First-principles data

According to DFT-r2SCAN, Hf2SnB2 [R-3m] has a net spin moment of 0.00 μ_B/atom.
At the DFT-r2SCAN level, KCd2As2 [I4/mmm] shows a net spin moment of 0.00 μ_B/atom.
According to DFT-r2SCAN, tetragonal Li₂NiH₂ [I4/mmm] (remark: the magnetic order is undecided) has a net spin moment of 0.03 μ_B/atom.
According to r²SCAN+rVV10, hexagonal HSQ [P6mm] has a net spin moment of 0.00 μ_B/atom.
According to DFT-r2SCAN, tetragonal YMo₂Al₄ [I4/mmm] has a net spin moment of 0.00 μ_B/atom.
At the r²SCAN+rVV10 level, NaAlSiO4 [Pca21] shows a net spin moment of 0.00 μ_B/atom.
At the DFT-r2SCAN level, orthorhombic YCoC₂ [Amm2] shows a net spin moment of 0.00 μ_B/atom.
According to r²SCAN+rVV10, Te3O7 [P-1] has a net spin moment of 0.00 μ_B/atom.
At the DFT-r2SCAN level, triclinic RbSb₂F₁₁ [P-1] shows a net spin moment of 0.00 μ_B/atom.
According to DFT-r2SCAN, Ca2In [Pnma] has a net spin moment of 0.00 μ_B/atom.
According to DFT-r2SCAN, hexagonal tantalum mononitride [P-62m] has a net spin moment of 0.00 μ_B/atom.
At the DFT-HSE06 level, monoclinic Rb₂(CO₂)₂(C₂O₄) [C2/m] shows a net spin moment of 0.00 μ_B/atom.
According to DFT-HSE06, CuZnTeI [I212121] has a net spin moment of 0.00 μ_B/atom.
According to DFT-r2SCAN, TeO2 [I212121] has a net spin moment of 0.00 μ_B/atom.
At the r²SCAN+D4 level, orthorhombic Ta₂O₃(C₂O₄)₂ [Cmmm] shows a net spin moment of 0.00 μ_B/atom.
At the DFT-r2SCAN level, trigonal Li₅B₄ [P-3m1] shows a net spin moment of 0.00 μ_B/atom.